DFT results

Formula; Space group; Case; Theory; Remark; Result
CsCuTiSe3; P21/m; -; HSE06; -; "strong-absorption onset (α = 10 μm⁻¹) 1.804 eV; spectral reflectance at 589 nm 32.74 %; 589 nm refractive index 3.268; extinction coefficient at 589 nm 1.104; 193 nm refractive index 2.054; extinction coefficient at 193 nm 1.269"
Pd10Sn2Te3Se; Amm2; -; PET-OMat-S (machine-learned potential); doubtful: it includes the strain energy of another functional's geometry; ΔHf -0.43 eV atom⁻¹
MnFeSi2; P4/mmm, tetragonal; Co-on-Fe substitution, 1 in 8; r²SCAN+rVV10; -; energy of substitution -0.55 eV
(100) HgZnSeTe surface; Pmn21, orthorhombic; 8.5 Å film; N12-SX; doubtful: this k-mesh is coarse for a metal; conduction band minimum below the vacuum level 3.65 eV
Ta3Nb3B8; P-1, triclinic; -; rev-vdW-DF2; -; density of electronic states g(E) within roughly 0.4 eV on either side of the Fermi level 0.290 states/eV per atom
(100) HfZrSn2S8 surface; I-4m2, tetragonal; 4.2 Å film; SCAN+rVV10; doubtful: it includes the strain energy of another functional's geometry; surface energy 0.42 J/m²
Bi3InTe6; Cmc21; (010) surface, 7.6 Å film; r2SCAN; -; theoretical minimum direct band gap 0.973 eV
LiAg3Br4; I-42m, tetragonal; Cd-on-Li substitution, 1 in 4; LDA; doubtful: it includes the strain energy of another functional's geometry; energy of substitution 3.13 eV
Zr2PdNi3Al2; P3m1, trigonal; -; LDA; -; density of electronic states g(E) within roughly 0.4 eV on either side of the Fermi level 0.629 states/eV per atom
Y4Zn4AlPb; P4/m; -; r2SCAN; -; cell volume per atom 22.4 Å³/atom
Zr6RhSb2; P31m, trigonal; Pb-on-Sb substitution, 1 in 6; LDA; doubtful: it includes the strain energy of another functional's geometry; energy of substitution 1.39 eV
(001) ullmannite-type IrBiTe surface; -; 9.8 Å film; HSE12; -; theoretical Eg 0.57 eV